Q: What does r²SCAN+rVV10 give for the band of the O-H stretch of hydrogen-bonded OH bonded to Hf and Si (one mode per cell) at the reacting site before the step O-HfCl3* + H2O2 → O-HfCl2(OOH)* + HCl (earlier: HfCl4 binds at O-H and loses Cl as HCl) on α-cristobalite SiO2(101) with 4.9 single silanols per nm² (1.6 nm² cell)?
A: The mean bond length ⟨r⟩ of the stretching bonds is 0.978 Å, the bond-projected interatomic force constant in Cartesian coordinates is 42.9 eV/Å² and the hydrogen-bonded H···O separation is 2.15 Å.

Task: estimate the TASK on r²SCAN geometries result for Si3Ge (P-4m2) with Be on 2.08% of the Si sites (7.5×10²⁰ cm⁻³) (ordered alloy, periodic array of neutral dopants, site beside 2 Si and 2 Ge, at the undoped r2SCAN lattice, site symmetry mm2, no spin-orbit coupling) (remark: the same calculation in HSE06 missed its lab check; another form is close in energy, and other methods may prefer it).
Answer: hole Drude effective mass 0.361 m_0 and plasma energy Ep without background dielectric screening 2.40 eV

Q: What does RPBE on r²SCAN+rVV10 geometries give for the short-circuited Ru/wz-Al0.67Sc0.33N/Ru heterostructure with all layers (0001)-oriented (8 cation planes thick, ordered alloy with zigzag chains of the rarer cation, hcp Ru strained to fit the film, abrupt single-domain model, with 2/3 N added for each outermost cation at its top interface, at the top electrode) (remark: the same calculation in r2SCAN+rVV10 missed its lab check; includes any change in the interface's bonding)?
A: The electron barrier change ΔΦn upon polarization switching (away from the electrode minus toward it) is 0.27 eV.

Q: What does DFT (r2SCAN) give for an In atom (with a share of the trapped electrons; neighbours O at 2.12, 2.13, 2.22 and 2.25 Å; nearest metal In at 2.85 Å; 1.96 Å from the defect) at an O vacancy (charge 0; the missing O was bonded to 3 In and 1 Zn; nearest metals In at 2.0 Å, In at 2.1 Å, In at 2.5 Å, Zn at 2.8 Å and In at 3.0 Å) in a-InZnO (In:Zn = 2:1) (remark: not checked against measurements; a learned potential made the glass; it may ionize in a larger cell; with the core hole its sign may differ)?
A: The initial-state In 1s core-level binding energy shift relative to the In average in the defect-free film is 0.57 eV and the initial-state In 1s core-level binding energy shift relative to the same atom in the defect-free structure is 0.32 eV.

Task: estimate the DFT (r2SCAN) result for Zn- and W-codoped o-Hf0.5Zr0.5O2 (Pca2₁), Zn at 3.12% and W at 3.12% of the cation sublattice (unstressed, one Hf15Zr15ZnWO64 SQS, +P to −P along the lowest unconstrained path located, 32 f.u. switched) (remark: not checked against measurements).
Answer: ferroelectric switching barrier 38.4 meV per formula unit

Q: What does rev-vdW-DF2 give for N(CH3)2 ligand loss, Mo((CH3)3CN)2(N(CH3)2)2(ads) → Mo((CH3)3CN)2(N(CH3)2)(ads) + N(CH3)2(ads), on Mo(110) with 14.3 Al atoms/nm² preadsorbed (1.75 nm² surface supercell)?
A: The TS Mo···N distance (bond cleavage) is 2.98 Å, the imaginary frequency of the transition state (magnitude, rigid slab) is 141 cm-1, the total net Bader charge of the adsorbed species in the TS geometry is -2.55 e and the ZPE correction to the forward barrier is -0.03 eV.

Q: What does DFT (r2SCAN) give for the yttrium–copper complex (Y_Hf–Cu_i) in monoclinic hafnia (No. 14) (charge -2, atom: Y with 7 O at 2.15 to 2.36 Å, part of the defect)?
A: The ground-state partial charge on yttrium from Bader analysis is 2.22 e.

Task: estimate the DFT (PBEsol) result for sulfur-substituted ZnO in the wurtzite structure at an anion-site concentration of 4.17% (stress-free Zn48O46S2 supercell, lowest-barrier unconstrained polarization reversal pathway found in 48 f.u.) (remark: not checked against measurements).
Answer: ferroelectric switching barrier 56.2 meV per formula unit

Q: What does RPBE on rescaled r²SCAN geometries give for (100) cleavage with H occupying interstitial sites on the fracture plane in iridium (Ir) (No. 225) (hydrogen sheet concentration 27.08/nm², equivalent to 2 in each primitive planar cell, neutral supercell, split at an interlayer distance of 1.92 Å) (remark: not checked against measurements; the guests by themselves already part the crystal)?
A: The relaxed W_sep (total for the two surfaces) is -0.125 J m⁻².

Task: estimate the DFT (r2SCAN) result for an O atom (bonded to 1 In, 1 Ga and 1 Zn; to 2 In and 1 Ga without the defect; 2.08 Å from the defect) at an O vacancy (charge +2; the missing O was bonded to 2 In, 1 Ga and 1 Zn; nearest metals Zn at 2.2 Å, In at 2.3 Å, In at 2.3 Å, Ga at 2.9 Å and Ga at 3.2 Å) in amorphous In-Ga-Zn oxide (In:Ga:Zn = 1:3:2) (remark: not checked against measurements; a learned potential made the glass; without the cell's charged background, about 0.2 eV higher per unit of positive charge; with the core hole its sign may differ).
Answer: initial-state O 1s core-level binding energy shift relative to the O average in the defect-free film 0.61 eV and initial-state O 1s core-level binding energy shift relative to the same atom in the defect-free structure 0.59 eV

Q: What does r²SCAN+rVV10 give for a shorted metal-ferroelectric-metal structure of Pca2_1 Hf0.5Zr0.5O2(001) with Mo(110) as top and bottom electrodes (8 cation planes thick, ordered alloy, bcc Mo strained to fit the film, abrupt single-domain model, polarization counted from cubic fluorite, with Zn in place of all the outermost cations and 1 O removed for each outermost cation at its top interface, polarized away from the top interface, planes counted from the interface that the polarization points away from) (remark: not checked against measurements)?
A: The polar cation–anion offset (out of plane, cation plane no. 2) is 0.45 Å, the polar cation–anion offset (out of plane, cation plane no. 3) is 0.25 Å, the polar cation–anion offset (out of plane, cation plane no. 4) is 0.26 Å, the polar cation–anion offset (out of plane, cation plane no. 5) is 0.26 Å, the polar cation–anion offset (out of plane, cation plane no. 6) is 0.26 Å and the polar cation–anion offset (out of plane, cation plane no. 7) is 0.26 Å.

Q: What does LAK with a full core hole on r²SCAN geometries give for the O atom (of those within 4 Å) whose 1s level changes most at an O vacancy (charge +2) in amorphous InGaZnO4 of low density (5.53 g/cm³) (remark: such values missed their lab check; a learned potential made the glass; some sites include a lasting rearrangement of the glass)?
A: The 1-standard-deviation spread in the center of gravity of the O K-edge absorption spectrum over 33 sites is 0.26 eV, the centroid of the O K-edge X-ray absorption spectrum from 528 to 548 eV, broadened by 1 eV, aligned to the experimental peak of ZnO and averaged over the 3 O sites coordinated by 1 Ga and 3 Zn is 538.50 eV, the centroid of the O K-edge X-ray absorption spectrum from 528 to 548 eV, broadened by 1 eV, aligned to the experimental peak of ZnO and averaged over the 5 O sites coordinated by 2 In and 1 Ga is 538.33 eV, the spectral center of mass of the oxygen K-edge XAS within 528–548 eV, after 1 eV broadening and alignment to the measured ZnO peak, mean over the 3 oxygen sites whose bonded neighbors are 2 indium, 1 gallium and 1 zinc is 538.10 eV, the spectral center of mass of the oxygen K-edge XAS within 528–548 eV, after 1 eV broadening and alignment to the measured ZnO peak, mean over the 4 oxygen sites whose bonded neighbors are 1 indium, 1 gallium and 1 zinc is 538.30 eV and the spectral center of mass of the oxygen K-edge XAS within 528–548 eV, after 1 eV broadening and alignment to the measured ZnO peak, mean over the 4 oxygen sites whose bonded neighbors are 1 indium, 1 gallium and 2 zinc is 538.34 eV.

Task: estimate the TASK result for N_O near the Al2O3/Al0.25Ga0.75N(0001) interface (a-Al2O3/Al0.25Ga0.75N(000-1) N-face, interface 2, 2.9 Å into the a-Al2O3, site bonded to 3 Al) (remark: one site in one model; not converged with the cell's size; its depth differs with its charge; the same calculation in HSE06 missed its lab check).
Answer: effective correlation energy U_eff at charge state +1 -1.42 eV

Q: What does LAK on r²SCAN geometries give for an In atom (with a share of the trapped electrons; neighbours O at 2.18, 2.24, 2.30 and 2.30 Å; nearest metal Zn at 3.05 Å; 1.75 Å from the defect) at an O vacancy (charge 0; the missing O was bonded to 2 In and 1 Zn; nearest metals In at 1.7 Å, In at 2.2 Å, Zn at 2.4 Å, In at 3.0 Å and In at 3.1 Å) in amorphous mixed oxide of indium, gallium and zinc in the atomic proportions 2:1:3 (remark: such values missed their lab check, which had only other elements; a learned potential made the glass)?
A: The ¹¹⁵In C_Q is -203 MHz and the electric field gradient asymmetry parameter is 0.48.

Task: estimate the r²SCAN ΔSCF result for the carbon–rhenium complex (CS–ReMo) in molybdenite (molybdenum disulphide) (No. 194) (2H polytype, at the measured lattice, charge +1, atom: Mo with 1 C at 2.01 Å and 5 S at 2.41 to 2.44 Å, 2.0 Å from the defect) (remark: such values missed their lab check, which had only other elements).
Answer: Mo 3d XPS chemical shift relative to the defect-free host 0.30 eV, initial-state component of the molybdenum 3d XPS chemical shift, referenced to the defect-free host 0.29 eV and final-state contribution to the Mo 3d core-level shift relative to the perfect crystal 0.01 eV

Task: estimate the transition-state theory on PBEsol result for a Pt adatom on Ru(10-10) (remark: the same calculation in r2SCAN+rVV10 missed its lab check on barriers).
Answer: site-to-site jump frequency per path along the easiest direction at 25 °C 240000 s⁻¹, site-to-site jump frequency per path along the easiest direction at 100 °C 7.6e+06 s⁻¹, site-to-site jump frequency per path along the easiest direction at 250 °C 4e+08 s⁻¹ and site-to-site jump frequency per path along the easiest direction at 400 °C 3.6e+09 s⁻¹